Calculated properties

S_O (next to 2 Al and 1 Ti) in beta-aluminium titanate in Cmcm (sublattice concentration 1/30) was studied in LDA (remark: doubtful: it includes the strain energy of another functional's geometry), where its substitution energy equals 5.4 eV.

Within PBEsol, CaO3 in Aea2 is found to have a volume of 12 Å³ per atom.

Within EAM (force field), FePd8Ni2 in C2/m is found to have an elastic Debye temperature of 302.8 K.

Within PBEsol, Ta5V2C7 in R-3m is found to have a density of states within about 0.4 eV of the Fermi level of 0.378 states/eV per atom, a shear modulus (Hill average) of 221.1 GPa, a Young's modulus (Hill average) of 542.8 GPa, an elastic constant C11 of 611.9 GPa, an elastic constant C12 of 164.4 GPa and an elastic constant C13 of 218.3 GPa.

Mn substituting for Ru (14-fold site) in CaNb2Ru3 in P4/mmm (1 in 12) was studied in HSE06, where its density of states within about 0.4 eV of the Fermi level equals 0.228 states/eV per atom.

Si8Se3S in Cm was studied in r2SCAN (remark: doubtful: it includes the strain energy of another functional's geometry), where its energy of formation equals -0.2 eV per atom.

Within vdW-DF2, Sn substituting for Sb in Hf6InSb in Pm-3 (1 in 4) is found to have a substitution energy of 0.0 eV.

the Cs2MnF2Cl4(100) surface in I4/mmm (film thickness 10.3 Å) was studied in PBEsol, where its largest spin moment on one atom equals 2.522 μB.

Within HSE06, the indium orthotantalate(100) surface in Cmmm (film thickness 10.1 Å) is found to have a mean distance to the nearest neighbour of 1.951 Å, a distance between the film's outermost nuclei of 9.597 Å and a shortest distance between two atoms of 1.832 Å.

Al substituting for In in Ni3InN in Pm-3m (1 in 8) was studied in r2SCAN, where its substitution energy equals -0.6 eV.

the Nb2PtGa3(10-10) surface in P63/mmc (film thickness 8.9 Å) was studied in r2SCAN, where its mean distance to the nearest neighbour equals 2.598 Å, its distance between the film's outermost nuclei equals 7.992 Å and its shortest distance between two atoms equals 2.364 Å.

Within LDA, the Ca5LaN4(100) surface in C2/m (film thickness 22.7 Å) is found to have a density of states within about 0.2 eV of the Fermi level of 0.309 states/eV per atom.